Within r2SCAN+U, Ca7Cr4O16(PO4)2 (P1) is found to have an electronic permittivity of 3.00, a lowest optical vibration of 42 cm⁻¹, a highest vibration at Γ, with the longitudinal shift of 1116 cm⁻¹ and a polar coupling factor 1/ε∞ − 1/ε0 of 0.223.

Within HSE06, orthorhombic Sb4B2O9 (P21212, orthorhombic) is found to have an electronic permittivity of 2.82, a lowest optical vibration at Γ of 13 cm⁻¹ and a highest vibration at Γ, with the longitudinal shift of 1463 cm⁻¹.

triclinic Na6Cu3Ti2GeO12 (P-1, triclinic) was studied in HSE06, on the structure from r2SCAN+U, where its electronic permittivity equals 3.75.

Within r2SCAN0, orthorhombic Cs2GeO3 (cesium metagermanate) (Cmcm, orthorhombic) is found to have an electronic permittivity of 2.72, a lowest optical vibration at Γ of 56 cm⁻¹ and a highest vibration at Γ, with the longitudinal shift of 896 cm⁻¹.

orthorhombic MgAl2TiN4 (Pmn21, orthorhombic) was studied in r2SCAN, where its electronic permittivity equals 5.11, its lowest optical vibration at Γ equals 191 cm⁻¹, its highest vibration at Γ, with the longitudinal shift equals 888 cm⁻¹ and its mean frequency of the polar vibrations equals 554 cm⁻¹.

NaAu3Ga4S8 (Pbam) was studied in r2SCANh, where its electronic permittivity equals 5.40, its lowest optical vibration at Γ equals 25 cm⁻¹ and its highest vibration at Γ, with the longitudinal shift equals 405 cm⁻¹.

orthorhombic SrO2 (strontium peroxide) (Immm, orthorhombic) was studied in r2SCAN, where its electronic permittivity equals 2.97, its lowest optical vibration at Γ equals 24 cm⁻¹ and its highest vibration at Γ, with the longitudinal shift equals 884 cm⁻¹.

tetragonal CsBa2GeO4F (I4/mcm, tetragonal) was studied in r2SCAN, where its electronic permittivity equals 3.26, its lowest optical vibration at Γ equals 57 cm⁻¹ and its highest vibration at Γ, with the longitudinal shift equals 742 cm⁻¹.